clean Si(001)-(2×1) with one Ge atom in the nearest equivalent top-layer site not bonded to the reaction site, reaction SiH4(g) → SiH3* + H* (dissociative adsorption) at the two atoms of one dimer (bare Si and bare Si), 2.36 nm² surface cell; transition-state theory on r2SCAN+rVV10 (remark: this method missed its lab check on barriers); log rate (base 10, s⁻¹ per free site) with the gas at 1 Torr as the initial state, at 400 °C 3.6; log rate (base 10, s⁻¹ per free site) with the gas at 1 Torr as the initial state, at 600 °C 3.5; log rate (base 10, s⁻¹ per free site) with the gas at 1 Torr as the initial state, at 800 °C 3.4; log rate (base 10, s⁻¹ per free site) with the gas at 1 Torr as the initial state, at 1000 °C 3.5; log10 of the rate constant in s⁻¹ from the adsorbed state at 400 °C 10.3; log10 of the rate constant in s⁻¹ from the adsorbed state at 600 °C 10.7
SiO2 (amorphous, OH surface density 4.1/nm²), etch step (*O)2SiF2 + PF3(g) → (*O)SiF3 + *OPF2 (PF3 breaking the Si-O back bond; once the site has reacted with 1 HF), cleavage of the 1.61 Å bond of the Si initially coordinated by F at 1.57 and 1.58 Å and O at 1.60 and 1.61 Å, cell area 1.45 nm²; transition-state theory on rev-vdW-DF2//r2SCAN+rVV10 (remark: r2SCAN+rVV10 missed its lab check on barriers; one patch of a glass that a learned potential made; one site of one small amorphous model; the surface is metastable, as it has a lower form); log10 of the rate of passage through the TS in s⁻¹ per free site from the gas-phase reactant at 1 Torr and 25 °C -23.2; log10 of the rate of passage through the TS in s⁻¹ per free site from the gas-phase reactant at 1 Torr and 250 °C -13.0; log10 of the rate of passage through the TS in s⁻¹ per free site from the gas-phase reactant at 1 Torr and 600 °C -7.3; log10 of the rate constant in s⁻¹ for reaction from the adsorbed state at 25 °C -20.5; log10 of the rate constant in s⁻¹ for reaction from the adsorbed state at 250 °C -6.9; log10 of the rate constant in s⁻¹ for reaction from the adsorbed state at 600 °C 0.3
clean Si(001)-(2×1) with rebonded SB steps, reaction Ge2H6(g) → Ge2H5* + H* (dissociative adsorption) at two neighbouring rebonded atoms at a step's foot (bare Si and bare Si), 4.73 nm² surface cell; transition-state theory on r2SCAN+rVV10 (remark: this method missed its lab check on barriers; the steps were kept buckled, though a level form with spins is lower in some methods); log rate (base 10, s⁻¹ per free site) with the gas at 1 Torr as the initial state, at 800 °C 4.2; log rate (base 10, s⁻¹ per free site) with the gas at 1 Torr as the initial state, at 1000 °C 3.8
H-terminated Ge(001)-(2×1), reaction Si2H6(g) + H* → SiH3* + SiH4(g) (exchange with a surface group; the two bonds swap partners) at a surface Ge atom, 2.56 nm² surface cell; transition-state theory on r2SCAN+rVV10 (remark: not checked against measurements); log rate (base 10, s⁻¹ per free site) with the gas at 1 Torr as the initial state, at 300 °C -13.8; log rate (base 10, s⁻¹ per free site) with the gas at 1 Torr as the initial state, at 400 °C -11.3; log rate (base 10, s⁻¹ per free site) with the gas at 1 Torr as the initial state, at 500 °C -9.4; log10 of the rate constant in s⁻¹ from the adsorbed state at 300 °C -6.0; log10 of the rate constant in s⁻¹ from the adsorbed state at 400 °C -3.2; log10 of the rate constant in s⁻¹ from the adsorbed state at 500 °C -1.0